Simulation summary

Ag2HgGeS2Te2 [Fmm2]
functional: PBEsol+D3(BJ)
DOS near EF (about ±0.2 eV): 0.085 states/eV per atom

Ti2NbC [C2/m]
functional: DFT-HSE06
DOS near EF (about ±0.2 eV): 0.630 states/eV per atom
mean Fermi speed: 3.824 10⁵ m/s

Ba3La [Fm-3m]
functional: rMS-RPBEl
DOS near EF (about ±0.2 eV): 1.167 states/eV per atom
mean Fermi speed: 3.015 10⁵ m/s

CdSiN2 [R-3m], at the lattice parameters of CdCN2
functional: DFT-PBEsol
DOS near EF (about ±0.2 eV): 0.171 states/eV per atom
mean Fermi speed: 3.133 10⁵ m/s

PbGe3 [R-3m], at the lattice parameters of SnGe3
functional: DFT-r2SCAN
DOS near EF (about ±0.2 eV): 0.089 states/eV per atom

TaMoB2 [Amm2]
functional: HSE03
DOS near EF (about ±0.2 eV): 0.326 states/eV per atom
mean Fermi speed: 6.596 10⁵ m/s

TiPtGe [P63mc]
functional: DFT-r2SCAN
DOS near EF (about ±0.2 eV): 0.305 states/eV per atom
in-plane Drude plasma frequency: 1.915 eV
(ρλ)_avg over directions: 50.62 10⁻¹⁶ Ω m²
in-plane ρλ product: 50.40 10⁻¹⁶ Ω m²
ρλ figure of merit for c-axis transport: 51.05 10⁻¹⁶ Ω m²

In2Ga2SbAs3 [P3m1]
functional: DFT-r2SCAN
DOS near EF (about ±0.2 eV): 0.020 states/eV per atom